{"formula": "Ge (germanium)", "case": "F_i–H_i center, at the measured lattice, charge 0, atom: Ge with 1 H at 1.82 Å, 1 F at 1.90 Å and 3 Ge at 2.44 to 2.45 Å, 1.8 Å from the defect", "xc": "PBEsol ΔSCF on r2SCAN geometries", "remark": "such values missed their lab check; one k-point can split like atoms by about 0.3 eV", "core-level Ge 2p binding-energy shift (relative to the perfect crystal) [eV]": 0.38}